DFT results

r2SCAN on HSE06 geometries gives a Si_Al center in aluminum nitride (AlN) (charge 0, spin 1/2, about Cs symmetry, nucleus: Al with 4 N at 1.88 to 1.91 Å, 5.22 Å from the atom with the most spin, mean of 2 alike) (remark: this charge is never the stable one) a quadrupole coupling eQVzz/h of ²⁷Al of 2.29 MHz and a net spin on the atom (in its Voronoi cell) of 0.009 electrons.